{"formula": "HfNiSi", "sg": "F-43m", "xc": "DFT (PBE)", "remark": "doubtful: it includes the strain energy of another functional's geometry", "formation enthalpy [eV atom⁻¹]": -0.80}
{"formula": "MoSeTe", "sg": "R3m", "xc": "PBE+D3(BJ)", "bulk modulus B [GPa]": 54}
{"formula": "SnSi3", "sg": "P-3m1", "case": "neutral Si-on-Sn antisite, 32-atom cell", "xc": "hybrid DFT (HSE06)", "calculated largest gap near EF [eV]": 0.564, "calculated HOMO-LUMO energy gap ΔEHL [eV]": 0.564}
{"formula": "NiFeSb", "sg": "R3m", "xc": "BLYP", "maximum local spin moment [Bohr magnetons]": 2.974}
{"formula": "Cd₃Zn₂S₄Te", "sg": "Cm", "case": "Be dopant on a Zn site (next to 1 S and 3 Te), 1 of 6 replaced", "xc": "PET-OMat-S (machine-learned potential)", "substitution energy [eV]": -0.15}
{"formula": "theta-aluminum oxide (001) surface", "case": "10.9-Å-thick slab", "xc": "DFT (LDA)", "surface energy [J/m²]": 1.89, "measured": "Al2O3 (phase not stated): mean surface energy 0.905 J/m² (face)"}
{"formula": "TaSi4C5", "sg": "P3m1", "case": "neutral Si vacancy (site 1 of 4), 40-atom cell, from the pure elements", "xc": "DFT (PBE)", "remark": "doubtful: it includes the strain energy of another functional's geometry", "formation enthalpy [eV]": 6.36}
{"formula": "L12 Cu₃Ag", "sg": "Pm3̄m", "case": "neutral Cu-on-Ag antisite defect, in the silver-rich limit, using a cell of 32 atoms", "xc": "PET-OMAD-S (machine-learned potential)", "formation enthalpy [eV]": -0.30}